DFT results

## S9Sc4Zr5(10-11) surface (space group P-6m2)
r2SCAN+rVV10 results
surface energy: 1.56 J/m^2